Computed values

[HSE06 ΔSCF on r²SCAN geometries] amorphous In-Ga-Zn oxide (In:Ga:Zn = 4:2:3), metal atom (of those within 4 Å) whose 1s level changes most at an O vacancy (charge +2) (remark: not checked against measurements; a learned potential made the glass; some sites include a lasting rearrangement of the glass): 1σ width of the In 3d core-level shift (CLS) distribution for the 11 sites where that species is In = 0.24 eV
[HSE06 ΔSCF on r²SCAN geometries] amorphous phase of In-Ga-Zn-O with 3:1:2 cation stoichiometry, metal with a share of the trapped electrons at an O vacancy holding one H (charge -1; with two electrons trapped on metals) (remark: not checked against measurements; a learned potential made the glass; most sites may ionize in a larger cell; some sites aren't minima in HSE06; some sites include a lasting rearrangement of the glass; most sites are probably less stable than at charge +1): 1σ width of the In 3d core-level shift (CLS) distribution for the 28 sites where that species is In = 0.34 eV
[LAK ΔSCF on r²SCAN geometries] amorphous In-Ga-Zn oxide (In:Ga:Zn = 4:1:1), metal with a share of the trapped electrons at interstitial H (charge -1; with two electrons trapped on metals) (remark: not checked against measurements; a learned potential made the glass; some sites may ionize in a larger cell; some sites aren't minima in HSE06; most sites include a lasting rearrangement of the glass; most sites are probably less stable than at charge +1): 1σ width of the In 3d core-level shift (CLS) distribution for the 46 sites where that species is In = 0.33 eV
[LAK ΔSCF on r²SCAN geometries] amorphous InGaZnO4 (cooled at 270 K/ps), metal with a share of the trapped electrons at an O vacancy holding one H (charge -1; with two electrons trapped on metals) (remark: not checked against measurements; a learned potential made the glass; most sites may ionize in a larger cell; some sites aren't minima in HSE06; most sites include a lasting rearrangement of the glass; most sites are probably less stable than at charge +1): 1σ width of the In 3d core-level shift (CLS) distribution for the 28 sites where that species is In = 0.39 eV